First-principles data

crystal & space group & theory & V/N [Å³ per atom] \\
\hline
tetragonal AgMg2GaTe4 (silver magnesium gallium telluride) & I-42m & r2SCAN meta-GGA & 32.2 \\
orthorhombic Sc2Ni3Ge4 (scandium nickel germanide) & Cmce & r2SCAN meta-GGA & 14.7 \\
Ti2IrAl3 & P63/mmc & r2SCAN meta-GGA & 15.5 \\
cubic AgAlCr4S8 (silver aluminum chromium sulfide) & F-43m & HSE06 hybrid DFT & 18.4 \\